Calculated properties

La5Y7 (space group C2/m)
functional: r2SCAN
average net Bader charge per La atom: -0.12 e
average net Bader charge per Y atom: 0.14 e

BaCu₂GeS₄ (space group P3₁21)
functional: r2SCAN
average net Bader charge per Ba atom: 1.50 e
average net Bader charge per Cu atom: 0.51 e
average net Bader charge per Ge atom: 1.37 e
average net Bader charge per S atom: -0.97 e

Y2TiPt4Ge3 (space group P-4m2)
functional: r2SCAN
average net Bader charge per Y atom: 1.81 e
average net Bader charge per Ti atom: 1.48 e
average net Bader charge per Pt atom: -1.33 e
average net Bader charge per Ge atom: 0.08 e

BaCo₆S₈ (space group R3̄)
functional: r2SCAN
average net Bader charge per Ba atom: 1.51 e
average net Bader charge per Co atom: 0.72 e
average net Bader charge per S atom: -0.73 e